## spinel CdIn2O4 (space group Fd-3m, no. 227)
TPSS results
remark: doubtful: it includes the strain energy of another functional's geometry
enthalpy of formation: -1.5 eV atom⁻¹

## Li3HgB4C4 (space group P2/m, no. 10)
DFT (PBE) results
average Hg-site bond length (6 nearest neighbors): 2.751 Å

## Hf3NbC4 (space group Pm-3m), on the lattice of Ta3NbC4
DFT (PBE) results
calculated Eg: 0.0 eV

## MgNiTi4O8 (space group F-43m, no. 216)
PET-OMat-S (machine-learned potential) results
remark: without LO-TO splitting
ω_max(Γ): 607 cm^-1

## La2MnAlO6 (space group P4/mmm, no. 123)
SCAN results
density of states within about 0.2 eV of the Fermi energy: 0.083 states/eV per atom
largest atomic spin magnetic moment: 3.649 μB

## PbSi4C3Ge2 (space group P3m1)
MACE-MPA-0 (machine-learned potential) results
elastic stiffness c44: 11.69 GPa
Hill-averaged Poisson ratio: 0.315

## CsRbSn2Cl6 (space group P4/mmm, no. 123)
DFT (PBE) results
calculated Eg: 0.6 eV

## SnZnSeTe (space group Pm, no. 6)
DFT-LDA results
calculated Eg: 0.0 eV

## Hf2ZrMoN4 (space group P4mm, no. 99)
MACE-MPA-0 (machine-learned potential) results
cell volume per atom: 12 Å³/atom

## BaSnO2 (space group P4/nmm)
rev-vdW-DF2 results
cell volume per atom: 20 Å³/atom

## AgCu (space group P4/mmm, no. 123), +1.5% axial strain in the [001] direction
DFT-LDA results
density of states within about 0.2 eV of the Fermi energy: 0.268 states/eV per atom
average vF: 10.35 10⁵ m/s

## Mg2Mn2AsP (space group Pnma, no. 62)
DFT (PBE) results
largest atomic spin magnetic moment: 2.740 μB

## GeSi5N8 (space group I-4, no. 82), (100) biaxial strain, ε∥ = +4.5%, ε⊥ = 0
DFT (PBEsol) results
remark: doubtful
mh* (harmonic average over directions): 1.390 m_e

## TaNbS8 (space group P422, no. 89)
DFT (PBEsol) results
remark: without LO-TO splitting
ω_max(Γ): 379 cm^-1

## NbW2ReS8 (space group Pmm2, no. 25), biaxial ε∥ = -1.6%, (010) plane
r2SCAN+D3(BJ) results
length of lattice vector a: 3.184 Å
b: 12.02 Å
lattice constant c: 5.465 Å
density ρ: 7.169 g/cc
average distance from each atom to its closest neighbor: 2.393 Å
shortest bond length from W to its first coordination sphere: 2.393 Å

## In2GaAlN4 (space group Cm, no. 8), +2% axial strain in the [100] direction
DFT (PBE) results
ΔE vs. the undeformed cell: 3.204 meV/atom
applied uniaxial stress (σ > 0 for tension): 3.895 GPa

## GdNi3B (space group Pm-3m)
DFT (PBEsol) results
density of states within about 0.2 eV of the Fermi energy: 0.945 states/eV per atom
DOS spin polarization near EF: -1.82 %
largest atomic spin magnetic moment: 6.797 μB

## CaMg2Br6, two-dimensional crystal
DFT (PBEsol) results
average distance from each atom to its closest neighbor: 2.690 Å
thickness excluding van der Waals radii: 3.146 Å
length of lattice vector a: 3.925 Å
b: 20.55 Å
average Br-site bond length (3 nearest neighbors): 2.740 Å

## TaNb2W3C5 (space group Cm), -1% biaxial strain in the (010) plane
r2SCAN meta-GGA results
length of lattice vector a: 5.365 Å
b: 9.470 Å
lattice constant c: 5.314 Å
density ρ: 12.83 g/cc
average distance from each atom to its closest neighbor: 2.120 Å
shortest bond length from C to its first coordination sphere: 2.057 Å

## cubic perovskite TlNiF3 (space group Pm-3m, no. 221)
DFT (PBE) results
cell volume per atom: 14 Å³/atom

## Sn2S3Se (space group Imm2), +2.4% uniaxial strain along [100], other dimensions held
GLLB-SC results
CBM effective mass: 0.44 m_e

## B1 CdS
DFT (PBE) results
G_VRH: 34.75 GPa
E_Hill: 89.91 GPa
elastic stiffness c11: 122.1 GPa
elastic stiffness c12: 47.82 GPa
elastic stiffness c44: 33.24 GPa
lab value: CdS (P63mc): shear modulus 15 GPa; CdS (hexagonal, P63mc): Young's modulus 42 GPa (polycrystal, 293 K)

## AgAu3 (space group Pm-3m, no. 221), using the CuAu3 cell parameters
PET-OMat-S (machine-learned potential) results
remark: without LO-TO splitting
ω_max(Γ): 178 cm^-1

## CdGeNAs (space group P3m1, no. 156), at 1 GPa
DFT (PBEsol) results
cell volume per atom: 19 Å³/atom

## TiSiO4 (space group Cmmm, no. 65)
optB88-vdW results
remark: without LO-TO splitting
ω_max(Γ): 842 cm^-1

## γ-Nb4N3, biaxial ε∥ = +3%, (100) plane
PET-OMat-S (machine-learned potential) results
cell volume per atom: 13 Å³/atom

## Al3PAsSb (space group P3m1, no. 156), biaxial ε∥ = -4.5%, (0001) plane
r2SCAN meta-GGA results
length of lattice vector a: 3.897 Å
lattice constant c: 10.28 Å
density ρ: 3.792 g/cc
average distance from each atom to its closest neighbor: 2.418 Å
shortest bond length from Al to its first coordination sphere: 2.370 Å
maximum first-shell Al–neighbour separation r_max: 2.648 Å

## cubic KCdF3, at 3 GPa
DFT (PBEsol) results
CBM effective mass: 0.45 m_e

## SrZn2Ge2 (space group I4/mmm, no. 139), [100] axis strained by +2%, remaining dimensions unchanged
SevenNet-l3i5 (machine-learned potential) results
ΔE vs. the undeformed cell: 1.846 meV/atom
applied uniaxial stress (σ > 0 for tension): 1.370 GPa

## Sn2GeSi (space group Pmm2), -1.5% biaxial strain in the (001) plane
DFT-LDA results
calculated Eg: 0.0 eV

## MgIn2TiN4 (space group P-6m2, no. 187)
DFT-LDA results
calculated minimum direct energy gap: 0.493 eV

## NaLiS2 (space group P3m1, no. 156), biaxial ε∥ = +1%, (0001) plane
DFT (PBEsol) results
ε⊥ (normal to the (0001) plane): -0.324 %